crystal; case; functional; remark; principal ²⁷Al hyperfine value (smallest in size) [MHz]; principal ²⁷Al hyperfine value (middle in size) [MHz]; principal ²⁷Al hyperfine value (largest in size) [MHz]
aluminium nitride (AlN); magnesium at the aluminum position paired with the nitrogen vacancy, charge -1, spin 1/2, about Cs symmetry, nucleus: Al with 4 N at 1.88 to 1.89 Å, 3.04 Å from the atom with the most spin; DFT-HSE06; the isotropic part lacks core polarization; 16.0; 16.2; 20.5
alpha-aluminum(III) oxide; cobalt at an interstitial site, charge +2, spin 3/2, about Ci symmetry, nucleus: Al with 6 O at 1.83 to 2.01 Å, 3.69 Å from the atom with the most spin, mean of 2 alike; DFT-HSE06; the isotropic part lacks core polarization; 0.67; 0.78; 2.15